Boltzmann equation in r²SCAN+D4 predicts that HfSeS (P3m1) (temperature: 300) has an average κL at 300 K (BTE, r2SCAN) of 10.21 W m⁻¹ K⁻¹.
Boltzmann equation in r²SCAN+rVV10 gives K3Cu3P2 (R-3m) (temperature: 300) an average κL at 300 K (BTE, r2SCAN) of 1.38 W m⁻¹ K⁻¹.
Boltzmann equation in r²SCAN+rVV10 predicts that AgCsS₂Zn (No. 67) has an average κL at 300 K (BTE, r2SCAN) of 1.32 W m⁻¹ K⁻¹, a lowest principal lattice thermal conductivity at 300 K from the phonon Boltzmann equation with r2SCAN force constants of 0.79 W m⁻¹ K⁻¹, a proportion of κ_lat due to interband phonon tunnelling at 300 K (r2SCAN with vdW interactions) of 8 %, a mean phonon Γ/ω (r2SCAN+vdW, 300 K) of 2.3 % and a max/min LTC anisotropy at 300 K (DFT-r2SCAN + BTE) of 2.51.
Boltzmann equation in r²SCAN predicts that α-B₃O₆Pr (temperature: 300) has an average κL at 300 K (BTE, r2SCAN) of 5.74 W m⁻¹ K⁻¹, a κ_lat along the lowest-conductivity axis (T = 300 K, r²SCAN) of 3.35 W m⁻¹ K⁻¹, a κph anisotropy (most conductive over least conductive direction) at T = 300 K in r2SCAN of 3.0, a mean phonon Γ/ω (r2SCAN, 300 K) of 1.6 % and a wave-like tunneling fraction of the lattice thermal conductivity at 300 K from the Boltzmann transport equation with r2SCAN of 7 %.
Boltzmann equation in r²SCAN+rVV10 gives Cl₂NbS₂ (No. 12) (temperature: 300) an average κL at 300 K (BTE, r2SCAN) of 6.79 W m⁻¹ K⁻¹, a lowest principal lattice thermal conductivity at 300 K from the phonon Boltzmann equation with r2SCAN force constants of 1.12 W m⁻¹ K⁻¹, a maximum-to-minimum directional phonon thermal conductivity ratio at 300 K from vdW-corrected r²SCAN of 10.5, a mean phonon Γ/ω (r2SCAN+vdW, 300 K) of 0.9 % and a wave-like tunneling fraction of the lattice thermal conductivity at 300 K from the Boltzmann transport equation with r2SCAN of 2 %.
Boltzmann equation in r²SCAN predicts that CsN₄TaW (No. 173) (temperature: 300) has an average κL at 300 K (BTE, r2SCAN) of 1.43 W m⁻¹ K⁻¹.
Boltzmann equation in r²SCAN+rVV10 gives K3Na3Sb2 (P21/m) (temperature: 300) an average κL at 300 K (BTE, r2SCAN) of 0.70 W m⁻¹ K⁻¹, a lowest principal lattice thermal conductivity at 300 K from the phonon Boltzmann equation with r2SCAN force constants of 0.57 W m⁻¹ K⁻¹ and a max/min LTC anisotropy at 300 K (DFT-r2SCAN + BTE) of 1.45.
Boltzmann equation in r²SCAN gives GeLaO₆Sb (No. 149) (temperature: 300, grain: 20) an average κL at 300 K (BTE, r2SCAN) of 8.85 W m⁻¹ K⁻¹, a lowest principal lattice thermal conductivity at 300 K from the phonon Boltzmann equation with r2SCAN force constants of 7.21 W m⁻¹ K⁻¹, a max/min LTC anisotropy at 300 K (DFT-r2SCAN + BTE) of 1.34, a mean relative phonon linewidth at 300 K (BTE, r2SCAN) of 1.2 %, a wave-like tunneling fraction of the lattice thermal conductivity at 300 K from the Boltzmann transport equation with r2SCAN of 3 % and a r2SCAN κph at 300 K for a crystallite size of 20 nm of 3.9 W m⁻¹ K⁻¹.
Boltzmann equation in r²SCAN gives AcRhF6 (R-3) (temperature: 300) an average κL at 300 K (BTE, r2SCAN) of 3.30 W m⁻¹ K⁻¹.
Boltzmann equation in r²SCAN+rVV10 gives Cl₂O₂PtSe₂Tm₂ (No. 164) (temperature: 300) an average κL at 300 K (BTE, r2SCAN) of 26.63 W m⁻¹ K⁻¹, a lowest principal lattice thermal conductivity at 300 K from the phonon Boltzmann equation with r2SCAN force constants of 1.13 W m⁻¹ K⁻¹, a maximum-to-minimum directional phonon thermal conductivity ratio at 300 K from vdW-corrected r²SCAN of 34.9, a mean phonon Γ/ω (r2SCAN+vdW, 300 K) of 0.7 % and a wave-like tunneling fraction of the lattice thermal conductivity at 300 K from the Boltzmann transport equation with r2SCAN of 0.0 %.
Boltzmann equation in r²SCAN gives wolframite InO₄Ta (No. 13) an average κL at 300 K (BTE, r2SCAN) of 12.74 W m⁻¹ K⁻¹ and a r2SCAN κph at 300 K for a crystallite size of 20 nm of 4.8 W m⁻¹ K⁻¹.
Boltzmann equation in r²SCAN gives Ba3Ir(CN)3 (P63/m) (temperature: 300) an average κL at 300 K (BTE, r2SCAN) of 1.86 W m⁻¹ K⁻¹.
Boltzmann equation in r²SCAN gives PbS₃Zr (No. 62) an average κL at 300 K (BTE, r2SCAN) of 1.27 W m⁻¹ K⁻¹.